DFT results

DFT-r2SCAN predicts that Mg2H3F (Cmcm) has a calculated least direct gap of 5.12 eV.